[PBE+D3(BJ)] WSe₃ in P4/ncc, #130, ε_biax = -2% in the (001) plane: volume = 27.6 Å³/atom
[r²SCAN] Ba2InVO6 in P4/mmm: volume = 13.6 Å³/atom